DFT results

| Formula | System | Method | Remark | Isotropic component of the aluminum-27 hyperfine interaction [MHz] | b(²⁷Al) = (A∥ − A_iso)/2 [MHz] |
|---|---|---|---|---|---|
| AlN | ruthenium substitutional on aluminum (Ru_Al), charge +2, spin 1/2, about Cs symmetry, nucleus: Al with 4 N at 1.85 to 2.01 Å, 3.03 Å from the atom with the most spin | r²SCAN on HSE06 geometries | the isotropic part lacks core polarization | 20.9 | 3.28 |